Within PBEsol, Sn4Au4La2SrBa [C2/m] is found to have a density of electronic states g(E) within roughly 0.4 eV on either side of the Fermi level of 0.479 states/eV per atom and a highest Γ-point phonon frequency of the simulation cell of 170.1 cm⁻¹.
Zr2InGa [P4/mmm] was studied in r²SCAN, where its volume equals 20 Å³ per atom.